Computed values

otherwise H-covered Si(001)-2×1, calculated in a cell of four dimers, reaction Cl* + H* → HCl(g) (recombinative desorption) at the two atoms of one dimer (Si-Cl and Si-H), 1.18 nm² surface cell
functional: HSE06-D3(BJ)//r2SCAN+rVV10 with a CCSD(T) cluster correction
remark: r2SCAN+rVV10 missed its lab check on barriers; no saddle was found
activation energy: 2.99 eV

α-cristobalite SiO2(101) with 4.9 single Si-OH groups per nm², etch step (*CH2)2(*O)SiF + H(g) → (*CH2)(*O)SiHF + *CH2• (H• breaking the Si-C back bond, from the Si side; CH2 in place of two of the site's O neighbours), 1.63 nm² surface cell
functional: rev-vdW-DF2//r2SCAN+rVV10
remark: r2SCAN+rVV10 missed its lab check on barriers; semilocal DFT tends to lower or remove radicals' barriers
energy barrier from the adsorbed state: 0.52 eV
transition-state energy relative to the separated reactants: 0.46 eV
reverse barrier: 0.33 eV
overall barrier height, max(E_j − E_i) for state j after state i: 0.52 eV